| crystal | functional | remark | work of interfacial separation [J m-2] |
|---|---|---|---|
| hexagonal NbSi2(10-10)/tetragonal Rb2CaH4(001) | r2SCAN+rVV10 | this method failed a lab check: work of separation | 0.862 |